First-principles data

- amorphous InGaZnO4 (cooled at 270 K/ps), O atom (bonded to 1 Ga and 3 Zn; 3.63 Å from the defect) at an O vacancy holding one H (charge -1; as H on metal; the missing O was bonded to 2 In and 1 Ga; nearest metals Zn at 1.7 Å, In at 2.0 Å, In at 2.5 Å, Zn at 3.0 Å and Ga at 3.5 Å): LAK on r²SCAN geometries (remark: such values missed their lab check; a learned potential made the glass; it may ionize in a larger cell; metals trap two of the electrons, and in HSE06 such forms are almost never as stable as charge +1) C_Q (e²qQ/h) of ¹⁷O -2.78 MHz
- amorphous InZnO_x (In/Zn = 5/1), O atom (bonded to 3 In and 1 Zn at 2.05 to 2.35 Å), defect-free, quenched sample 1: HSE06 on r²SCAN geometries (remark: such values missed their lab check; a learned potential made the glass; the sign means little, as η is near 1) C_Q (e²qQ/h) of ¹⁷O 3.70 MHz
- amorphous In-Ga-Zn oxide (In:Ga:Zn = 4:2:3), O atom (bonded to 2 In and 1 Zn at 1.89 to 2.05 Å) (the higher in coupling of 2 such), defect-free, quenched sample 3: HSE06 on r²SCAN geometries (remark: such values missed their lab check; a learned potential made the glass) C_Q (e²qQ/h) of ¹⁷O 5.90 MHz
- a-In–Ga–Zn–O with cation ratio In:Ga:Zn = 5:1:6, O atom (bonded to 2 In, 1 Ga and 1 Zn; 3.24 Å from the defect) at an O vacancy holding two H (charge 0; as two H on metals; the missing O was bonded to 2 In and 1 Ga; nearest metals Ga at 1.8 Å, In at 2.1 Å, Zn at 3.0 Å, In at 3.2 Å and Zn at 3.4 Å): r²SCAN (remark: such values missed their lab check; a learned potential made the glass; includes a lasting rearrangement of the glass) C_Q (e²qQ/h) of ¹⁷O 3.67 MHz, quadrupolar asymmetry parameter ηQ 0.45
- amorphous Ga2O3 (a-Ga2O3), O atom (bonded to 3 Ga; 3.39 Å from the defect) (the higher in coupling of 2 such) at interstitial H (charge -1; as a hydroxyl; nearest metals Ga at 2.0 Å, Ga at 2.5 Å, Ga at 2.5 Å, Ga at 3.1 Å and Ga at 3.7 Å): r²SCAN (remark: such values missed their lab check; a learned potential made the glass; metals trap two of the electrons, and in HSE06 such forms are almost never as stable as charge +1) C_Q (e²qQ/h) of ¹⁷O 5.74 MHz, quadrupolar asymmetry parameter ηQ 0.21
- amorphous In-Ga-Zn oxide (In:Ga:Zn = 2:1:3), O atom (bonded to 4 In; 3.26 Å from the defect) at interstitial H (charge -1; as H on metal; nearest metals Zn at 1.7 Å, In at 2.0 Å, Zn at 3.0 Å, In at 3.0 Å and Zn at 3.5 Å): LAK on r²SCAN geometries (remark: such values missed their lab check; a learned potential made the glass; usually not the lowest form at this charge; the sign means little, as η is near 1) C_Q (e²qQ/h) of ¹⁷O -1.28 MHz
- amorphous In-Ga-Zn oxide (In:Ga:Zn = 2:2:1), O atom (bonded to 2 In, 1 Ga and 1 Zn; 2.51 Å from the defect) at interstitial H (charge -1; as H on metal; nearest metals In at 1.9 Å, In at 2.0 Å, Ga at 2.8 Å, Ga at 3.0 Å and In at 3.3 Å): HSE06 on r²SCAN geometries (remark: such values missed their lab check; a learned potential made the glass; usually not the lowest form at this charge) C_Q (e²qQ/h) of ¹⁷O 2.51 MHz
- amorphous In-Ga-Zn oxide (In:Ga:Zn = 3:1:1), O atom (bonded to 3 In and 1 Zn at 2.00 to 2.20 Å), defect-free, quenched sample 3: r²SCAN with semicore states (remark: such values missed their lab check; a learned potential made the glass) C_Q (e²qQ/h) of ¹⁷O 2.21 MHz
- a-In–Ga–Zn–O with cation ratio In:Ga:Zn = 1:2:1, O atom (of a hydroxyl; neighbours Zn at 1.91 Å (which has 5 O), Ga at 2.02 Å (5 O); H at 0.967 Å; 0.97 Å from the defect) at interstitial H (charge -1; as a hydroxyl; nearest metals Zn at 2.3 Å, Ga at 2.4 Å, Zn at 2.9 Å, In at 2.9 Å and Ga at 3.0 Å): HSE06 on r²SCAN geometries (remark: such values missed their lab check; a learned potential made the glass; metals trap two of the electrons, and in HSE06 such forms are almost never as stable as charge +1; includes a lasting rearrangement of the glass) C_Q (e²qQ/h) of ¹⁷O -7.23 MHz, quadrupolar asymmetry parameter ηQ 0.61
- a-In–Ga–Zn–O with cation ratio In:Ga:Zn = 2:1:1, O atom (bonded to 3 In and 1 Zn; 2.94 Å from the defect) at interstitial H (charge +1; as a hydroxyl; nearest metals In at 2.6 Å, Ga at 2.6 Å, In at 2.7 Å, Ga at 2.8 Å and In at 2.8 Å): r²SCAN (remark: such values missed their lab check; a learned potential made the glass; the sign means little, as η is near 1) C_Q (e²qQ/h) of ¹⁷O 1.55 MHz, quadrupolar asymmetry parameter ηQ 0.96
- amorphous InGaO_x (In/Ga = 1/2), O atom (bonded to 2 In and 1 Ga; 2.54 Å from the defect) at interstitial H (charge -1; as H on metal; nearest metals In at 1.8 Å, In at 2.0 Å, Ga at 2.8 Å, In at 3.0 Å and In at 3.6 Å): LAK on r²SCAN geometries (remark: such values missed their lab check; a learned potential made the glass; usually not the lowest form at this charge; includes a lasting rearrangement of the glass) C_Q (e²qQ/h) of ¹⁷O -3.36 MHz
- a-In–Ga–Zn–O with cation ratio In:Ga:Zn = 2:1:2, O atom (bonded to 3 In and 1 Zn at 1.93 to 2.41 Å), defect-free, quenched sample 2: HSE06 on r²SCAN geometries (remark: such values missed their lab check; a learned potential made the glass) C_Q (e²qQ/h) of ¹⁷O 3.93 MHz
- amorphous GaZnO_x (Ga/Zn = 1/1), O atom (bonded to 1 Ga and 2 Zn; 3.45 Å from the defect) at an O vacancy (charge +2; the missing O was bonded to 1 Ga and 3 Zn; nearest metals Ga at 2.5 Å, Zn at 2.6 Å, Zn at 2.7 Å, Zn at 2.8 Å and Ga at 3.6 Å): r²SCAN (remark: such values missed their lab check; a learned potential made the glass; includes a lasting rearrangement of the glass; the sign means little, as η is near 1) C_Q (e²qQ/h) of ¹⁷O -3.84 MHz, quadrupolar asymmetry parameter ηQ 0.95
- amorphous In-Ga oxide (In:Ga = 1:1), O atom (bonded to 2 In and 1 Ga; 3.41 Å from the defect) at interstitial H (charge -1; as a hydroxyl; nearest metals Ga at 2.3 Å, In at 2.5 Å, In at 2.8 Å, In at 3.1 Å and In at 3.4 Å): r²SCAN (remark: such values missed their lab check; a learned potential made the glass; metals trap two of the electrons, and in HSE06 such forms are almost never as stable as charge +1; includes a lasting rearrangement of the glass) C_Q (e²qQ/h) of ¹⁷O 4.66 MHz, quadrupolar asymmetry parameter ηQ 0.71
- amorphous In-Ga-Zn oxide (In:Ga:Zn = 5:1:3), O atom (bonded to 3 In and 1 Zn; 3.34 Å from the defect) at an O vacancy (charge +2; the missing O was bonded to 3 In and 1 Zn; nearest metals In at 2.3 Å, In at 2.7 Å, Zn at 2.7 Å, In at 2.8 Å and In at 3.4 Å): r²SCAN (remark: such values missed their lab check; a learned potential made the glass; includes a lasting rearrangement of the glass) C_Q (e²qQ/h) of ¹⁷O -2.84 MHz, quadrupolar asymmetry parameter ηQ 0.54
- amorphous InGaO_x (In/Ga = 3/1), O atom (bonded to 2 In and 1 Ga; 3.83 Å from the defect) at interstitial H (charge +1; as a hydroxyl; nearest metals Ga at 2.3 Å, In at 2.6 Å, In at 2.8 Å, In at 3.0 Å and In at 3.0 Å): r²SCAN (remark: such values missed their lab check; a learned potential made the glass) C_Q (e²qQ/h) of ¹⁷O 5.22 MHz, quadrupolar asymmetry parameter ηQ 0.49